Computed values

Co₃Zn (space group Pm3̄m); r2SCAN; net magnetization: 1.31 μB per atom
CaLaH₃F₂ (space group P4̄m2); PBEsol; volume per atom: 11.9 A^3/atom
Ge₄S₅ (space group Cmcm); r2SCAN+D4 with independent particles and HSE06's gap, at long wavelengths; static birefringence Δn (IPA): 0.215; long-wavelength refractive index (IPA): 2.55
Al₂SiO₅ (space group I4₁/amd), temperature: 600; r2SCAN; r2SCAN BTE lattice thermal conductivity along c at 600 K: 4.70 W m-1 K-1